1. CsTlF₂ [P2₁/m], (1 0 1̄) slab: r2SCAN+rVV10 ionization potential 4.95 eV
2. 0.92 µm of GaAs, doped to 1e15 cm⁻³: GGA-PBEsol energy above the binaries 0.0 meV per atom
3. InSe monolayer with 3 O and 1 Se atoms added (configuration 851793): r²SCAN energy from the start -0.40 eV
4. half-Heusler ZrNiSn [F4̄3m]: r²SCAN energy of formation -0.75 eV per atom